Compound & Space group & System & Method & Remark & Transition level above valence band (0/-1) [eV] & Transition level below conduction band (0/-1) [eV] \\
\hline
monoclinic HfO2 & P21/c & Zr on Hf's site next to Zr on Hf's site, net spin 0 μB at charge 0 and 1 μB at charge -1 & HISS & this method missed its lab check & 6.25 & 0.33 \\